Calculations on initially bare α-Al2O3(1-102), after adsorbing 12.3 HF per nm² (1.22 nm² cell) with r2SCAN+rVV10 (remark: a rebuilt layer, which a real surface needn't reach; from a provisional projection) yield a mean ICOHP of the intact back bonds to Al before the modification (surface O bonded to 1 H of the added atoms) of -5.10 eV and a mean ICOHP of the intact back bonds to Al after the modification (surface O bonded to 1 H of the added atoms) of -4.17 eV.